| Crystal | Symmetry | Case | Theory | Remark | Isotropic ²⁹Si hyperfine coupling a [MHz] | Axial ²⁹Si hyperfine coupling b (A∥ = a + 2b) [MHz] |
|---|---|---|---|---|---|---|
| diamond cubic silicon | Fd-3m | C–vacancy pair (C_{Si}–v_{Si}), charge -1, spin 1/2, about Cs symmetry, nucleus: Si with 4 Si at 2.34 to 2.38 Å, 5.91 Å from the atom with the most spin, mean of 2 alike | PBEsol on HSE06 geometries | the isotropic part lacks core polarization | -14.2 | -3.46 |